Computed values

tetragonal Cs5CoO2Te (P4/mmm); r²SCAN+rVV10; heat of formation: -1.26 eV/atom
Na3PdSc3O8 (R-3m); r²SCAN; heat of formation: -2.61 eV/atom
triclinic SnSO4 (P-1); r²SCAN+rVV10; heat of formation: -1.51 eV/atom [measured: SnSO4 (Pnma): formation enthalpy = -887 kJ/mol, or -1.53 eV/atom]
orthorhombic ScTi5Rh6 (Cmmm); r²SCAN; heat of formation: -0.83 eV/atom
tetragonal Ti4CrZn3 (P4/mmm); r²SCAN; heat of formation: -0.17 eV/atom
tetragonal K2CrVN4 (I-4); r²SCAN; heat of formation: -0.73 eV/atom
Hf2ZrGe (Cmcm); r²SCAN; heat of formation: -0.52 eV/atom
tetragonal Pd14GaSn (P4/mmm); r²SCAN; heat of formation: -0.25 eV/atom
monoclinic Sr4MgRh (C2/c); r²SCAN; heat of formation: -0.12 eV/atom
hexagonal Y3Mg3Ag2Ga (P-62m); r²SCAN; heat of formation: -0.35 eV/atom
FeNi3 (C2/m); r²SCAN; heat of formation: -0.05 eV/atom
monoclinic Y4CTe2S (P2/m); r²SCAN; heat of formation: -1.54 eV/atom
KNa2AsS4 (I-42m); r²SCAN+rVV10; heat of formation: -0.96 eV/atom
orthorhombic LaF3 (Pnma); r²SCAN; heat of formation: -4.50 eV/atom [measured: LaF3 (hexagonal, P-3c1): formation enthalpy = -1700 kJ/mol (298 K)]
monoclinic C11H8Br2N4 (Cc); r²SCAN+rVV10; heat of formation: 0.04 eV/atom
triclinic Ti6Ni5Pt (P-1); r²SCAN; heat of formation: -0.48 eV/atom
orthorhombic Ca3Pd2Zn9 (Immm); r²SCAN; heat of formation: -0.40 eV/atom
orthorhombic Mg2(PO4)Cl (Pna2_1); r²SCAN; heat of formation: -2.72 eV/atom
tetragonal Th2Pt3CuAl4 (P-4m2); r²SCAN; heat of formation: -1.02 eV/atom
orthorhombic Ca2PtO4 (Cmmm); r²SCAN; heat of formation: -2.21 eV/atom
monoclinic C3H5LiO4 (P2_1/c); r²SCAN+rVV10; heat of formation: -0.93 eV/atom
tetragonal V4Mo3Pt (P4/mmm); r²SCAN; heat of formation: -0.27 eV/atom
monoclinic TiMn3 (Cm); r²SCAN; heat of formation: -0.08 eV/atom
rhombohedral MgZn17In (R3m); r²SCAN; heat of formation: 0.03 eV/atom
monoclinic C23H13NO2 (P2_1/m); r²SCAN+rVV10; heat of formation: -0.03 eV/atom
monoclinic Ag4SF4 (C2/m); r²SCAN; heat of formation: -1.01 eV/atom
monoclinic La3Mg7Rh4 (C2/m); r²SCAN; heat of formation: -0.47 eV/atom
C6H10Cl2N2 (P-1); r²SCAN+rVV10; heat of formation: -0.29 eV/atom
rhombohedral Mo2Mn3Si (R-3m); r²SCAN; heat of formation: -0.15 eV/atom
triclinic NaH2As3O9 (P-1); r²SCAN; heat of formation: -1.35 eV/atom
tetragonal VPd7 (I4/mmm); r²SCAN; heat of formation: -0.18 eV/atom
tetragonal EuAcS2 (P4/mmm); r²SCAN+rVV10; heat of formation: -2.40 eV/atom